DFT results

compound & functional & remark & density of states within about 0.4 eV of the Fermi level [states/eV per atom] \\
\hline
CsCl-type FeSi & LDA & doubtful & 0.503 \\